First-principles data

Formula & Space group & System & Functional & Remark & Result \\
\hline
elementary step CHCHCHCC* → CHCHCH* + C2* on Si-terminated PtSi(011) (b < a < c setting) & - & - & harmonic transition-state theory on r2SCAN+rVV10//rev-vdW-DF2 & the same calculation in rev-vdW-DF2 missed its lab check on barriers & log10 of the reverse rate coefficient in s⁻¹ per surface site at 300 °C, for unit coverages of the reacting species 2.3 \\
Me-amd* + SiH2* formation from SiH2N(C(CH3)(NCH3))(CH3)* on a (10-11)-oriented Ru surface & - & Me-amd: N,N'-dimethylacetamidinate & optB88-vdW//rev-vdW-DF2 & not checked against measurements & reaction energy with each species adsorbed separately -0.51 eV \\
In-Ga-Zn oxide (amorphous, 4:1:1 metal atomic ratio) & - & In atom (bonded to 5 O; 2.63 Å from the defect) at interstitial H (charge +1; as a hydroxyl; nearest metals Zn at 2.5 Å, In at 2.6 Å, Ga at 2.6 Å, In at 2.7 Å and In at 3.0 Å) & LAK on r2SCAN geometries & such values missed their lab check, which had only other elements; a learned potential made the glass & C_Q (e²qQ/h) of ¹¹⁵In 193 MHz \\
gas-phase dissociative ionization e⁻ + GaMe2(NH3) → GaMe(NH3) + CH3⁺ + 2 e⁻ & - & - & PBE0-D3(BJ)//ωB97X-D3(BJ) & not checked against measurements & 0 K thermochemical limit for the reaction 11.67 eV \\
distorted cubic TaN(100), bare, with adsorbed Mo(CO)6 & - & molecularly adsorbed at 0.65 per nm² & r2SCAN+rVV10 & a lower magnetic state wasn't used; the thin slab distorts; the surface is metastable, as it has a lower form & distortion energy of the surface on adsorption 3.16 eV; adsorbate distortion energy 4.03 eV; interaction energy (E_int) of the distorted fragments, adsorbate and surface -10.67 eV; nonlocal dispersion component of E_ads -0.95 eV \\
aqueous cleavage of the Ge-Ge bond of Ge(GeH3)(OH)2-GeH3 (a cluster model of germanium) by water (helped by ethylenediamine) & - & 3 additional explicit water molecules, 1 M etchant, associative mechanism & ωB97M-V/SMD//B3LYP-D4 & this method missed its lab check & electronic energy of the product complex relative to the isolated reactants -48.1 kJ mol⁻¹ \\
combined attack by HF(aq) and H3O⁺(aq) on the SiON model cluster Si(NHSiH3)(OSiH3)(OH)-NHSiH3 with rupture of the Si–N bond & - & 3 additional explicit water molecules, 1 M preassociated etchant, associative pathway & PBE0-D3(BJ)/SMD//B3LYP-D4 & this method missed its lab check; the change with temperature is unreliable; ωB97M-V's Si-N barriers are far below those from measured etch rates & base-10 logarithm of the per-bond Eyring rate in s⁻¹ at 80 °C and a pre-associated etchant concentration of 1 mol L⁻¹ 6.2 \\
gaseous AlEt3⁺ & - & doublet, cation of: triethylaluminium & ωB97X-D3(BJ) & - & Al Hirshfeld charge 0.69 e; least positive Hirshfeld charge on one ethyl ligand -0.02 e; most positive Hirshfeld charge on one ethyl ligand 0.35 e; net Hirshfeld spin population at the Al site 0.12; lowest Hirshfeld spin population on one ethyl ligand 0.07; highest Hirshfeld spin population on one ethyl ligand 0.75 \\
pair of neutral N and Cu atoms in vacuum & - & lowest state found, impact parameter b = 0, vs. Ecm & scalar-relativistic LDA & not checked against measurements & r_min(E = 1 eV) 1.290 Å; r_min(E = 3 eV) 1.234 Å; r_min(E = 10 eV) 1.113 Å; r_min(E = 30 eV) 0.944 Å; r_min(E = 100 eV) 0.723 Å; r_min(E = 300 eV) 0.542 Å \\
low-density a-InGaZnO4 (ρ = 5.24 g/cm³) & - & O atom (bonded to 2 In and 1 Ga at 1.97 to 2.08 Å), quenched structure 6, no defects & LAK on r2SCAN geometries & such values missed their lab check; a learned potential made the glass & ¹⁷O QCC (C_Q) 4.35 MHz \\
tetragonal (P42/nmc) HfO2:V,N with V at a cation-site fraction of 3.12% and N at an anion-site fraction of 1.56% & - & cell and ions relaxed to zero stress, single Hf31VO63N SQS cell & r2SCAN+rVV10 & not checked against measurements; the tetragonal cell is distorted, and is tetragonal only on average & average ion-clamped dielectric constant ε∞ 4.82 \\
Si:Sb (Fd-3m, [Sb] = 9.2×10²⁰ cm⁻³, 1.85% of Si sites) & - & periodically doped with neutral impurities, r2SCAN cell parameters from before doping, excluding SOC & r²SCAN & the same calculation in HSE06 missed its lab check & m*_opt (undoped host, rigid bands, same electron concentration) 0.363 m_0; unscreened plasma energy of the undoped host in the rigid-band approximation at the same electron concentration 1.87 eV \\
gaseous PtCl3 & - & name: platinum trichloride & binary-encounter-Bethe (BEB) theory on Hartree-Fock orbitals with an ωB97M-V threshold & not checked against measurements; Hartree-Fock's electronic state may differ from DFT's & electron-impact TICS at 12 eV 0.0766 Å²; electron-impact TICS at 15 eV 1.31 Å²; electron-impact TICS at 20 eV 4.41 Å²; electron-impact TICS at 30 eV 8.84 Å²; electron-impact TICS at 50 eV 12.6 Å²; electron-impact TICS at 70 eV 13.4 Å² \\
amorphous SiO2 with 4.1 OH groups/nm² & - & C atom (in a molecule with no bond to the surface; bonded to 2 H and 2 C; C-C 1.52 Å) of intact adsorbed butanal, 0.69 nm⁻² coverage & r2SCAN ΔSCF on r2SCAN+rVV10 geometries & not checked against measurements; one small patch, and a learned potential made the glass; the surface is metastable, as it has a lower form; at best metastable, as a reacted form is lower & core-level C 1s binding-energy shift (relative to C bonded to 2 H and 2 C in gaseous butanal, 1.52 and 1.52 Å from its heavy neighbours) -0.42 eV; initial-state part of the C 1s shift (relative to C bonded to 2 H and 2 C in gaseous butanal, 1.52 and 1.52 Å from its heavy neighbours) 0.41 eV; final-state (screening) part of the C 1s shift (relative to C bonded to 2 H and 2 C in gaseous butanal, 1.52 and 1.52 Å from its heavy neighbours) -0.83 eV \\
cubic indium arsenide & F-43m & Ta atom occupying an In lattice site, net charge +2 per defect, number density 1 x 10^20/cm^3, scattering by free charge carriers excluded & HSE06 (partly with r2SCAN force constants) + T-matrix and Boltzmann transport & the same calculation in r2SCAN missed its lab check on dopants that give free carriers; the defect's scattering is probably a little low; the change in the bonds probably reaches beyond the atoms calculated; from a small supercell, whose images affect the defect strongly & lattice thermal conductivity at 300 K with defect scattering from force-constant changes only 14.9 W/(m K) \\
the reaction CO2* → CO* + O* on Si-terminated tetragonal MoSi2(112) precovered with 12.1 O per nm² & - & 1.24 nm² cell & optB88-vdW//rev-vdW-DF2 & the same calculation in rev-vdW-DF2 missed its lab check on clean surfaces' barriers; the layer has a lower arrangement that the search missed; the barrier may be too high, as the path starts above the reactants' lowest state; the surface itself rearranges; the layer rearranges into a higher form than its reference, and a lower one may exist; may include a further rebuilding of the surface; it binds differently on the clean surface & transition-state destabilization relative to the clean surface, both energies referenced to the gas (positive = less stable) 0.72 eV \\